compound; space group; theory; result
IrNiSi2; Pmn21; LDA; electronic density of states near the Fermi level (within about 0.2 eV) 0.186 states/eV per atom
InGaS3; R3c; GGA-PBEsol; "C33 122.2 GPa; C44 15.28 GPa; VRH Poisson's ratio 0.369; polycrystalline longitudinal elastic wave velocity vl 4.913 km/s; S-wave velocity of the polycrystalline material 2.236 km/s; Debye temperature from elastic constants 277.1 K"